First-principles data

Calculations on Bi2Te7Cl8 (P-1) with r2SCAN+rVV10 yield a normalized first moment of the occupied Te 5p projected density of states about the VBM of -2.97 eV, a Cl 3p electron count per atom (filled states) of 5.5 and a normalized first moment of the occupied Cl 3p projected density of states about the VBM of -3.08 eV. With r2SCAN+U+rVV10, we obtain for Rb3Tl3CuCl8 (C2/m, #12) a normalized first moment of the occupied Cu 3d projected density of states about the VBM of -3.75 eV, a Cl 3p electron count per atom (filled states) of 5.6 and a normalized first moment of the occupied Cl 3p projected density of states about the VBM of -1.73 eV.